Computed values

CoNi₃Si₄ in P2₁/m | r2SCAN | C11 319 GPa | C12 190 GPa | C13 97.5 GPa | C22 221 GPa | C23 157 GPa | C33 285 GPa
MgSeO₃·6H₂O in R3 | r2SCAN+rVV10 shifted to the HSE06 gap | long-wavelength index of refraction 1.56 | high-frequency dielectric constant 2.45 | real refractive index (589 nm) 1.58 | birefringence Δn at long wavelengths 0.061 | Δn(589 nm) 0.065 | V_d 56
Y₂PtAu in P2₁/m | r2SCAN | average Bader volume of Y 15.6 Å^3 | average Bader volume of Pt 30.8 Å^3 | average Bader volume of Au 29.9 Å^3
SrCaZn₂ in Fm3̄m | r2SCAN | reflectance at a wavelength of 450 nm 60 % | reflectance at a wavelength of 550 nm 61 % | reflectance at a wavelength of 633 nm 57 % | reflectance at a wavelength of 650 nm 55 %